At the B3LYP-D4/C-PCM with no outer waters level, [CuF2(OH)(H2O)]⁻ dissolved in water (square planar, doublet) shows a minimum Cu–F bond length of 1.902 angstrom, a Cu–F bond length (max) of 1.912 angstrom, a Cu–O(hydroxo) bond length of 1.894 angstrom and a Cu–Ow bond distance of 2.078 angstrom.